With DFT-PBEsol, we obtain for AlInPAs (P3m1) (at 2 GPa) a frequency of the lowest Γ-point optical mode (negative values denote imaginary frequencies) of 53.84 cm^-1, a direction-averaged lattice contribution to the thermal conductivity at 300 K of 28.13 W m-1 K-1, a lattice contribution to the thermal conductivity normal to the c axis at 300 K of 28.96 W m-1 K-1, a lattice thermal conductivity in the c direction at 300 K of 26.46 W m-1 K-1 and a lattice thermal conductivity (κxx + κyy + κzz)/3 at 300 K with one isotope per element of 28.20 W m-1 K-1.

With r²SCAN+D3(BJ), we obtain for Pt3TeSSe4 (P3m1) a frequency of the lowest Γ-point optical mode (negative values denote imaginary frequencies) of 25.54 cm^-1.

Calculations on In6NP4As (R3) (+1% biaxial strain in the (0001) plane) with DFT-PBEsol yield a frequency of the lowest Γ-point optical mode (negative values denote imaginary frequencies) of 50.92 cm^-1.

Calculations on delafossite FeCuO2 with HISS yield a frequency of the lowest Γ-point optical mode (negative values denote imaginary frequencies) of 131.7 cm^-1.